Calculated properties

At the DFT (PBE) level, Ni2OTe (P21/m) shows an average Ni-site bond length (3 nearest neighbors) of 2.155 angstrom.